Calculated properties

We ran GGA-PBEsol on CoNiPt2 (Pmm2) and found that its total magnetic moment per atom is 0.82 μB per atom.
We ran GGA-PBEsol on SrCd2Cl6 (C2/m) and found that its heat of formation is -1.55 eV/atom.